* a-InGaZnO4 at a low density of 5.53 g/cm³, Zn atom (bonded to 4 O at 1.95 to 2.00 Å), defect-free, quenched sample 1: LAK on r²SCAN geometries (remark: such values missed their lab check; a learned potential made the glass) ⁶⁷Zn NQCC (C_Q) -15.9 MHz
* amorphous In-Zn-O with In:Zn = 1:3, Zn atom (bonded to 4 O; to 5 O without the defect; 2.41 Å from the defect) at an O vacancy holding two H (charge +2; as one H on metal and a hydroxyl; the missing O was bonded to 1 In and 3 Zn; nearest metals Zn at 2.0 Å, Zn at 2.3 Å, Zn at 2.4 Å, In at 2.4 Å and Zn at 3.2 Å): LAK on r²SCAN geometries (remark: such values missed their lab check; a learned potential made the glass) ⁶⁷Zn NQCC (C_Q) -25.5 MHz
* In-Ga-Zn oxide (amorphous, 1:1:4 metal atomic ratio), Zn atom (bonded to 5 O; 3.15 Å from the defect) at an O vacancy holding one H (charge -1; as H on metal; the missing O was bonded to 1 In, 1 Ga and 1 Zn; nearest metals Ga at 2.0 Å, In at 2.1 Å, Zn at 2.4 Å, In at 3.2 Å and Zn at 3.5 Å): r²SCAN (remark: such values missed their lab check; a learned potential made the glass; it may ionize in a larger cell; metals trap two of the electrons, and in HSE06 such forms are almost never as stable as charge +1) ⁶⁷Zn NQCC (C_Q) -9.0 MHz, asymmetry parameter η of the electric field gradient tensor 0.89
* amorphous In-Zn oxide (In:Zn = 1:2), Zn atom (bonded to 4 O; 3.79 Å from the defect) at an O vacancy (charge +2; the missing O was bonded to 4 In; nearest metals In at 2.4 Å, In at 2.4 Å, In at 2.5 Å, In at 2.7 Å and Zn at 3.0 Å): HSE06 on r²SCAN geometries (remark: such values missed their lab check; a learned potential made the glass; the structure isn't a minimum in HSE06) ⁶⁷Zn NQCC (C_Q) -18.5 MHz